{"compound": "MgO", "space_group": "Fm-3m", "method": "r²SCAN", "ρ [g/cm³]": 3.63, "decomposition energy (negative if stable) [meV per atom]": -1584, "cohesive energy [eV/atom]": 5.26, "lab value": "density 3.56 g/cm³ (periclase, listed as specific gravity), cohesive energy 1000 kJ/mol, or 5.182 eV per atom (not a direct heat of vaporisation)"}
{"compound": "BiSn", "space_group": "#119", "method": "r2SCAN+rVV10", "V/N [Å3/atom]": 30.4}
{"compound": "Tl3Dy5", "space_group": "#140", "method": "r²SCAN", "average formation energy E_f for a vacancy set [eV]": 1.55}
{"compound": "Ga3IrBa", "space_group": "#107", "method": "r2SCAN+rVV10", "formation energy from the elements [eV/atom]": -0.51}
{"compound": "Ga2Sc2Y2O (001)", "space_group": "#139", "method": "r²SCAN", "workfunction [eV]": 3.02}
{"compound": "OsTi3Zr2 (10-14)", "space_group": "#166", "method": "r²SCAN", "surface energy σ [J/m^2]": 2.20}
{"compound": "VSn3Cu8Se4S8", "space_group": "#8", "method": "r²SCAN", "remark": "the magnetic order is undecided", "maximum atomic magnetic moment μ_max [Bohr magnetons]": 1.38, "volume magnetization μ0M [T]": 0.02, "magnitude of the spin polarisation P at the Fermi energy [%]": 48, "min(E_non-FM) − EFM [meV per magnetic atom]": -7}
{"compound": "Ga4HgRh5", "space_group": "#123", "method": "r²SCAN", "RMS Fermi velocity vF,rms [10⁵ m/s]": 7.13, "a-axis plasma energy ħω_p [eV]": 4.81, "plasma frequency along the b axis [eV]": 4.81, "c-axis plasma frequency [eV]": 4.19}
{"compound": "Ni4NdSi", "space_group": "#65", "method": "r²SCAN", "V/N [Å3/atom]": 13.8}
{"compound": "ordered Mg0.6Hg0.4Se (101)", "space_group": "#5", "method": "r2SCAN+rVV10", "ionization energy [eV]": 6.10}
{"compound": "AlMnFe2", "space_group": "#139", "method": "r²SCAN", "formation energy from the elements [eV/atom]": -0.10}
{"compound": "CrCu16Sr7O24", "space_group": "#8", "method": "r²SCAN", "shear modulus [GPa]": 49, "E-modulus [GPa]": 126}
{"compound": "BaTlNaO3", "space_group": "#9", "method": "r²SCAN", "ρ [g/cm³]": 7.01, "decomposition energy (negative if stable) [meV per atom]": -1, "cohesive energy [eV/atom]": 4.02}
{"compound": "Fe3GaB", "space_group": "C2/m", "method": "r²SCAN", "bulk modulus K [GPa]": 164}
{"compound": "W5Nb2Ta5", "space_group": "#12", "method": "r²SCAN", "V/N [Å3/atom]": 17.0}
{"compound": "NaCuO2 (sodium cuprate(III))", "space_group": "#12", "method": "HSE06", "calculated electronic band gap [eV]": 2.51}
{"compound": "AgAsF6 (silver hexafluoroarsenate)", "space_group": "#225", "method": "HSE06", "calculated direct band gap [eV]": 3.91}
{"compound": "ZrNF (zirconium nitride fluoride)", "space_group": "#14", "method": "G0W0@r2SCAN", "calculated direct–fundamental quasiparticle gap difference (G₀W₀, electron–hole interaction neglected) [eV]": 0.47}
{"compound": "GaNiHf4 (310)", "space_group": "#124", "system": "treated as non-magnetic", "method": "PBEsol", "surface energy σ [J/m^2]": 2.08}
{"compound": "RbAlO2 (rubidium aluminate)", "space_group": "#227", "method": "r2SCAN+rVV10", "formation energy from the elements [eV/atom]": -2.81}
{"compound": "Ti3Cd2O8", "space_group": "#12", "system": "neutral oxygen vacancy defect (Vac_{O}), O-rich growth conditions", "method": "HSE06", "E_form [eV]": 4.53}
{"compound": "ZnCu3Mg2", "space_group": "#194", "method": "r2SCAN+rVV10", "net spin moment [Bohr magnetons per atom]": 0.00}
{"compound": "Y3Sb2Te", "space_group": "#71", "method": "r2SCAN+rVV10", "net spin moment [Bohr magnetons per atom]": 0.00}
{"compound": "VNdO3", "space_group": "#62", "method": "r²SCAN", "remark": "4f moments left out", "net spin moment [Bohr magnetons per atom]": 0.00}